Calculated properties

Q: What does r2SCAN give for BaIr2Ga2 (space group Fddd, no. 70)?
A: The density ρ is 10.17 g/cm^3, the energy relative to the most stable decomposition products is -70 meV atom⁻¹, the crystal binding energy relative to isolated atoms is 5.04 eV per atom and the density of states at the Fermi energy is 0.05 per eV per atom.

Q: What does r2SCAN give for AgMg2GaS4 (space group Pmn21)?
A: The density ρ is 3.32 g/cm^3, the energy relative to the most stable decomposition products is 10 meV atom⁻¹ and the crystal binding energy relative to isolated atoms is 3.75 eV per atom.

Q: What does r²SCAN+rVV10 give for Ni2Se3 (space group P-31c, no. 163)?
A: The density ρ is 6.84 g/cm^3, the energy relative to the most stable decomposition products is 30 meV atom⁻¹, the crystal binding energy relative to isolated atoms is 3.92 eV per atom and the density of states at the Fermi energy is 0.43 per eV per atom.

When Y6WO12 (Fm-3m) is measured, the density is 6000 kg/m³.
Q: What does r2SCAN give for Y6WO12 (space group R-3, no. 148)?
A: The density ρ is 5.88 g/cm^3, the energy relative to the most stable decomposition products is -9 meV atom⁻¹ and the crystal binding energy relative to isolated atoms is 7.13 eV per atom.

Q: What does r²SCAN+rVV10 give for AlSnF5 (space group Immm, no. 71)?
A: The density ρ is 3.89 g/cm^3, the energy relative to the most stable decomposition products is 107 meV atom⁻¹ and the crystal binding energy relative to isolated atoms is 4.84 eV per atom.

Task: estimate the r2SCAN result for Y2ThNi (space group Pnma).
Answer: density ρ 7.14 g/cm^3, energy relative to the most stable decomposition products 8 meV atom⁻¹, crystal binding energy relative to isolated atoms 4.91 eV per atom and density of states at the Fermi energy 0.93 per eV per atom

Q: What does rev-vdW-DF2 give for Mg2Al2Te2Se3 (space group P-3m1, no. 164)?
A: The density ρ is 4.18 g/cm^3 and the energy relative to the most stable decomposition products is 5 meV atom⁻¹.

Task: estimate the r²SCAN+U result for Gd2W4O15 (space group P2_1/c, no. 14).
Answer: density ρ 6.24 g/cm^3 and energy relative to the most stable decomposition products 28 meV atom⁻¹

Q: What does r2SCAN give for Mg4PdCu (space group I422, no. 97)?
A: The density ρ is 4.07 g/cm^3, the energy relative to the most stable decomposition products is 9 meV atom⁻¹, the crystal binding energy relative to isolated atoms is 2.79 eV per atom and the density of states at the Fermi energy is 0.41 per eV per atom.

Task: estimate the r2SCAN result for L21 Co2FeGa.
Answer: density ρ 8.88 g/cm^3, energy relative to the most stable decomposition products -14 meV atom⁻¹, crystal binding energy relative to isolated atoms 4.48 eV per atom and density of states at the Fermi energy 0.34 per eV per atom

Task: estimate the r2SCAN result for CoPbSi (space group F-43m, no. 216).
Answer: density ρ 9.32 g/cm^3, energy relative to the most stable decomposition products 684 meV atom⁻¹, crystal binding energy relative to isolated atoms 3.71 eV per atom and density of states at the Fermi energy 0.48 per eV per atom

When MgIn2S4 (spinel, Fd-3m) is measured, the density is 4.132 g/cm³ (X-ray density).
Q: What does r²SCAN+rVV10 give for magnesium indium sulfide (MgIn2S4) (space group P4_122, no. 91)?
A: The density ρ is 4.12 g/cm^3, the energy relative to the most stable decomposition products is -6 meV atom⁻¹ and the crystal binding energy relative to isolated atoms is 3.83 eV per atom.

Q: What does r2SCAN give for Sc2Ni4Ga3 (space group R-3m, no. 166)?
A: The density ρ is 6.92 g/cm^3, the energy relative to the most stable decomposition products is 67 meV atom⁻¹, the crystal binding energy relative to isolated atoms is 4.44 eV per atom and the density of states at the Fermi energy is 0.47 per eV per atom.

Q: What does r²SCAN+rVV10 give for tantalum triselenide (TaSe3) (space group P2_1/m, no. 11)?
A: The density ρ is 7.94 g/cm^3, the energy relative to the most stable decomposition products is -52 meV atom⁻¹, the crystal binding energy relative to isolated atoms is 4.87 eV per atom and the density of states at the Fermi energy is 0.15 per eV per atom.

Task: estimate the r²SCAN+rVV10 result for In2GeS (space group I-42d, no. 122).
Answer: density ρ 5.07 g/cm^3, energy relative to the most stable decomposition products 33 meV atom⁻¹ and crystal binding energy relative to isolated atoms 3.43 eV per atom

Q: What does r²SCAN+rVV10 give for Zr2Se2S (space group C2/m)?
A: The density ρ is 5.64 g/cm^3, the energy relative to the most stable decomposition products is 17 meV atom⁻¹, the crystal binding energy relative to isolated atoms is 5.78 eV per atom and the density of states at the Fermi energy is 0.49 per eV per atom.